decomposition SiHCH3* → CH3* + SiH* on MoSi2(110) (tetragonal, Mo/Si-terminated)
functional: rev-vdW-DF2
d(C–Si) at the transition state for the bond being cleaved: 2.39 angstrom
ν_imag of the transition state (magnitude, slab frozen): 226 1/cm
net QTAIM charge on the adsorbate in the transition state: -0.41 e
zero-point vibrational energy correction to the forward reaction barrier: -0.01 eV

the reaction SiH3CH3* → CH3* + SiH3* on Co/Si-terminated CoSi(100) precovered with 3.4 CO per nm², 1.17 nm² cell
functional: rev-vdW-DF2
d(C–Si) at the transition state for the bond being cleaved: 2.38 angstrom
ν_imag of the transition state (magnitude, slab frozen): 405 1/cm
net QTAIM charge on the adsorbate in the transition state: 0.03 e
zero-point vibrational energy correction to the forward reaction barrier: -0.05 eV